Simulation summary

glassy GeS2, reaction Ge-S + HBr → Ge-Br + H-S of one molecule with one Ge-S bond, in the transition-state structure for one 2.35 Å bond of the attacked GeS2 unit, selected for a low-energy TS, the leaving S bridging 2 Ge at an angle of 83° by r2SCAN+rVV10 (remark: a learned potential made the glass) => imaginary frequency ωi of the unstable mode in an otherwise rigid glass 86 1/cm, distance between the attacked Ge and the leaving S 2.39 Å, r(Ge_attacked–Br_molecule) 2.88 Å, distance between the Br of the molecule and the transferred H 1.45 Å, S(leaving)–H(transferred) distance 2.43 Å